Computed values

## Mg-Ag-Cu-In compound MgAgCuIn (F-43m, No. 216), Zn-for-In substitution, 1/8 substitution
DFT (LDA) results
remark: doubtful: it includes the strain energy of another functional's geometry
substitution energy E_sub: -0.17 eV

## Ba2TiO4 (P21/c), Cs substituting for Ba (6-fold site), 1 in 8
DFT-HSE06 results
substitution energy E_sub: 4.81 eV

## zinc-blende indium(III) arsenide, Mo-for-In substitution, 1/16 substitution
DFT-HSE06 results
remark: doubtful: it includes the strain energy of another functional's geometry
substitution energy E_sub: 3.15 eV

## Hf2ZrTiSe8 (C2/m), Bi substituting for Hf, 1 in 8
rVV10 results
substitution energy E_sub: 3.38 eV